Computed values

* Ru(0001), with a quarter layer of O in hcp hollows (2×2), C atom (bonded to 2 O) of intact adsorbed CO2, coverage 0.99 per nm²: r2SCAN+rVV10 shortest bond length C-O 1.15 Å, longest bond length C-O 1.17 Å, height above the adsorbate-free surface's top heavy atom 1.8 Å
* amorphous SiO2 surface at a coverage of 4.1 OH per nm², C atom (in a molecule with no bond to the surface; bonded to 2 O and C) of intact adsorbed CF3COOH, surface coverage 0.69 nm⁻²: r2SCAN+rVV10 (remark: one small patch, and a learned potential made the glass; the surface is metastable, as it has a lower form) shortest bond length C-O 1.21 Å, longest bond length C-O 1.31 Å, bond length C-C 1.55 Å, height above the adsorbate-free surface's top heavy atom -0.8 Å